Simulation summary

Task: estimate the rev-vdW-DF2 result for CN-covered Ru/Si-terminated RuSi(110) in the CsCl structure (slab cell with a surface area of 0.97 nm²) (remark: lies above a mixture of thinner and denser layers in rev-vdW-DF2).
Answer: work function Φ at 5.1 nm⁻² 7.42 eV and Bader net charge per adsorbed species (mean) at 5.1/nm² -0.58 e

Task: estimate the r2SCAN+rVV10 result for the reaction SiH3(NiPr2) → SiH2(NiPr2)* + H* (SiH3(NiPr2) = (diisopropylamino)silane) at a full inhibitor layer of butanethiol (bound by BuSH → C4H9S* + ½ H2; 5.9 per nm²), less one molecule per cell, on clean (110) surface of molybdenum (in-plane cell area 1.54 nm²) (remark: not checked against measurements; the top may be a constrained point on the way into the layer).
Answer: energy of the transition state with respect to the separated reactants 0.70 eV

Task: estimate the transition-state theory on r2SCAN+rVV10 result for the reaction triazole → C2H2N3* + H* (by C-H scission; triazole = 1,2,4-triazole) on bare Cu(111) (0.88 nm² cell, gas at 10 Pa) (remark: this method missed its lab check on sticking probabilities; with estimated vibrations).
Answer: log10 of the first-order pre-exponential factor for reaction of the adsorbed species in s⁻¹ at 250 °C 12.5 and log10(k/s⁻¹) from the adsorbed state at 250 °C 3.4

Task: estimate the binary-encounter-Bethe (BEB) theory on Hartree-Fock orbitals with an ωB97M-V threshold result for gaseous SiPhF2 (name: difluoro(phenyl)silicon) (remark: not checked against measurements).
Answer: peak value of the total electron ionisation cross-section Q$_{ion}$ 16.0 Å² and electron energy at the peak of the ionisation cross section 82 eV

Q: What does ωB97M-V//ωB97X-D3(BJ) give for gaseous Ni(iPr-amd) (name: (N,N'-diisopropylacetamidinato)nickel) (remark: not checked against measurements; spin-contaminated; lacks the spin-orbit correction; not a one-electron transition, so may not be a spectrum's first strong band)?
A: The vertical detachment energy of the rearranged negative ion is 1.38 eV.

Q: What does scalar-relativistic PBE0 give for the copper–indium neutral-atom pair in isolation (lowest electronic state found, relative to the separated-atom limit) (remark: not checked against measurements)?
A: The V(r = 0.3 Å) is 8847.7 eV, the V(r = 0.35 Å) is 5938.2 eV, the V(r = 0.4 Å) is 4140.0 eV, the V(r = 0.45 Å) is 2986.6 eV, the V(r = 0.5 Å) is 2136.1 eV and the V(r = 0.6 Å) is 1129.6 eV.

Q: What does HSE06 on r2SCAN geometries give for a Zn atom (bonded to 4 O; 3.91 Å from the defect) at an O vacancy holding one H (charge -1; as H on metal; the missing O was bonded to 4 Zn; nearest metals Zn at 1.1 Å, Zn at 1.6 Å, Zn at 2.2 Å, Zn at 3.2 Å and Zn at 3.3 Å) in amorphous multicomponent oxide with In, Ga and Zn cations in a mole ratio of 1:1:4 (remark: such values missed their lab check; a learned potential made the glass; metals trap two of the electrons, and in HSE06 such forms are almost never as stable as charge +1; includes a lasting rearrangement of the glass; the sign means little, as η is near 1)?
A: The C_Q(⁶⁷Zn) is -30.9 MHz.

Q: What does r2SCAN+rVV10 give for the etch step *W + *F → WF(g) (the W is an adatom, and takes F from the terrace) on W(110) with 0.9 F per nm² on its terrace (1.13 nm² cell) (remark: the saddle may be that of another motion)?
A: The r(W-F) at the TS, bond formed is 3.20 Å, the r‡(W-F), shorter of two cleaved bonds is 3.02 Å, the W–F distance at the saddle point, longer of two bonds broken by the reaction is 3.83 Å and the lower bound on the imaginary frequency of the transition state is 63 1/cm.

Q: What does RPBE//r2SCAN+rVV10 give for the etch step F2(g) → F (on a further Si and a further Si) + F (on a further Si), with the surface's Si-Si parted (the first reaction of F2 near the Si-O back bond of (*O)2(*SiF)SiF; O inserted in two of its back bonds) on F/Si(100)-(2×1) with F-Si-Si-F dimers (A$_{cell}$ = 1.18 nm²) (remark: r2SCAN+rVV10 missed its lab check on barriers; another bond may react more easily; the saddle may be that of another motion)?
A: The activation energy E$_{a}$ with respect to the adsorbed reactant state is 0.09 eV, the energy of the transition state with respect to the infinitely separated reactants is 0.21 eV, the ΔE‡_rev is 5.08 eV and the effective barrier (largest energy rise from an earlier to a later state along the pathway) is 0.21 eV.

Task: estimate the rev-vdW-DF2//r2SCAN+rVV10 result for the reaction RuO4 → RuO4* (between the inhibitors) at a full inhibitor layer of butanal (bound by butanal → C4H7O* + ½ H2; 3.8 per nm²) on clean (0001) surface of ruthenium (in-plane cell area 1.57 nm²) (remark: not checked against measurements; the adsorbed precursor is ionized, so this holds only at about one per cell; the inhibitors move aside, over an unknown barrier; the top may be a constrained point on the way into the layer).
Answer: reaction barrier from the adsorbed state 0.66 eV

Task: estimate the HSE result for interstitial O near the a-HfO$_{2}$/a-InGaZn$_{4}$O$_{7}$ interface (1.9 Å into the amorphous HfO2 from interface 1, bonded to 2 Hf + 1 O at charge +2, bonded to 4 Hf at charge -2, Fermi level at the VBM of amorphous InGaZn4O7, against O2 molecules) (remark: one site in one model; not converged with the cell's size; not checked against measurements).
Answer: defect formation energy in charge state +2 -1.17 eV

Task: estimate the transition-state theory on HSE06-D3(BJ)//r2SCAN+rVV10 result for the reaction C5H9O2* + H2O → tBuCOOH + OH* at a full inhibitor layer of pivalic acid (bound by tBuCOOH + OH* → C5H9O2* + H2O; 2.8 per nm²) on amorphous SiO2 with 4.1 OH per nm² (1.45 nm² cell, gas at 10 Pa) (remark: r2SCAN+rVV10 missed its lab check on layers' densities and losses; a higher saddle may lie on the way; one patch of a glass that a learned potential made; the loss may only thin the layer; the slab has a lower form).
Answer: log10 of the net turnover frequency in s⁻¹ at 150 °C, neglecting competing reactions -3.7, log10 of the net turnover frequency in s⁻¹ at 250 °C, neglecting competing reactions -2.9, log10 of the net turnover frequency in s⁻¹ at 350 °C, neglecting competing reactions -2.4 and log10 of the net turnover frequency in s⁻¹ at 450 °C, neglecting competing reactions -2.0

Task: estimate the B3LYP-D4/C-PCM result for the first intermediate in the aqueous cleavage of the Si-N bond of Si(OSiH3)2(NH2)-NHSiH3 (a cluster model of silicon oxynitride) by OH⁻ (3 further explicit waters, etchant at 1 mol/L, associative path; at this point: adduct).
Answer: Si–N distance to the leaving group 1.743 Å

Task: estimate the ωB97M-V/C-PCM//B3LYP-D4 result for the aqueous cleavage of the Si-O bond of SiH-O at a corner of the cage Si4O6, whose other corners bear H (a cluster model of hydrogen silsesquioxane) by H3PO4 (microsolvated by 3 extra waters, 1 mol/L etchant, associative route) (remark: this method missed its lab check; the change with temperature is unreliable).
Answer: log10(k$_{Eyring}$/s⁻¹) per bond at 80 °C with 1 mol/L etchant 3.9 and log10(k$_{Eyring}$/s⁻¹) per bond at 160 °C with 1 mol/L etchant 3.6

Q: What does LAK on r2SCAN geometries give for an O atom (bonded to 3 In; 3.24 Å from the defect) at an O vacancy holding one H (charge +1; as H on metal; the missing O was bonded to 2 In and 2 Zn; nearest metals Zn at 1.9 Å, In at 2.1 Å, In at 2.9 Å, Zn at 3.1 Å and Ga at 3.1 Å) in amorphous In-Ga-Zn oxide (In:Ga:Zn = 3:1:2) (remark: such values missed their lab check; a learned potential made the glass)?
A: The ¹⁷O quadrupole coupling constant (C_Q) is 3.74 MHz.

Q: What does PBE0-D3(BJ)/SMD//B3LYP-D4 with no outer waters give for the aqueous conversion of [WOF2(OH)(H2O)2] (distorted octahedral, doublet) to [WOF2(OH)(H2O)] (trigonal bipyramidal, doublet) (reaction balanced with liquid water) (remark: not checked against measurements)?
A: The Gibbs energy change under standard-state conditions at 25 °C is 1.8 kJ/mol.